Simulation summary

Zn3Sn3Se2Te4 (space group C2/m) / PET-MAD-S 1.6 (machine-learned potential) (remark: doubtful: it relaxed to a cell whose proportions differ from the given one's by over 8%) / lowest Γ-point phonon frequency excluding acoustic modes (imaginary reported as negative) -86.55 cm⁻¹
BaLaGe2 (space group Cmcm) / DFT-PBEsol / cell parameter a 4.601 Å / b-axis length 14.78 Å / cell parameter along the c axis 6.803 Å / ρ_calc 6.050 g/cc / average distance from each atom to its closest neighbor 2.931 Å
HfNbSe2Te2 (space group Cm) / r²SCAN+D3(BJ) / ρ_calc 7.259 g/cc / average distance from each atom to its closest neighbor 2.686 Å / cell parameter a 14.45 Å / b-axis length 3.702 Å / cell parameter along the c axis 6.445 Å / conventional-cell β 114.8 °
ZrCo2Al (space group P4/mmm), ordered, space group P4/mmm, 33% unlike pairs / MACE-MPA-0 (machine-learned potential) / relative energy vs. Fm-3m ordering 119.4 meV/atom
CuSn2Sb3 (space group Cm), biaxially strained by +1% in the (001) plane / DFT-r2SCAN / near-Fermi-level density of states (DOS, window half-width ≈ 0.4 eV) 0.199 states/eV per atom / strain energy 1.833 meV/atom / average in-plane stress (σ_xx + σ_yy)/2 (tensile > 0) 0.968 GPa
Zr6TiV3Ag2 (space group Cmmm) / DFT-PBEsol (remark: doubtful) / net magnetic moment μ 0.03 μB per atom
V3Re5 (space group P4/mmm) / MS2 (remark: doubtful: it includes the strain energy of another functional's geometry) / formation enthalpy -0.26 eV per atom
HgIrLi2 (space group I4/mmm) / AM05 / formation enthalpy -0.05 eV per atom
RbHgTlCl6 (space group P312) / DFT-HSE06 / calculated minimum direct band gap 3.403 eV / Voigt–Reuss–Hill shear modulus 2.83 GPa / E_Hill 7.97 GPa / C11 28.34 GPa / C12 20.64 GPa / C13 9.71 GPa
LiSr2CuO4 (space group P4/mmm) / PBEsol0 / calculated minimum direct band gap 3.289 eV
Co6PdNi (space group Pmm2) / DFT (LDA) / near-Fermi-level density of states (DOS, window half-width ≈ 0.2 eV) 0.989 states/eV per atom / DOS spin polarization near E_F -66.93 % / maximum atom-resolved spin moment 1.625 μB
ZrAuAl (space group Pnma) / DFT-PBEsol / near-Fermi-level density of states (DOS, window half-width ≈ 0.4 eV) 0.705 states/eV per atom
VPO5 (space group P4/nmm), started as P4/nmm / DFT-HSE06 (remark: doubtful: it relaxed to a cell whose proportions differ from the given one's by over 8%) / formation enthalpy -2.37 eV per atom [experiment: VPO5 (phase not stated): formation enthalpy -1658.5 kJ/mol (298 K)]
Sc2Ag2Cu2MgIn (space group P-4m2), at the lattice parameters of Sc2Ag2Cu2InGa / PET-MAD-S 1.6 (machine-learned potential) / bulk modulus B 99 GPa
V2WRe2 (space group R-3m) / DFT (LDA) / calculated band gap E_g 0.00 eV
AgCl3 (space group R-3m) / DFT-r2SCAN / ρ_calc 3.395 g/cc / average distance from each atom to its closest neighbor 2.410 Å / cell parameter a 4.034 Å / cell parameter along the c axis 22.30 Å / avg. 1NN shell distance (Cl site) 2.556 Å